Calculated properties

At the HSE06+D3 level, an ultrathin sheet of SiSTe (space group P2₁/c) (1 layer) shows an electron affinity of 3.2 eV.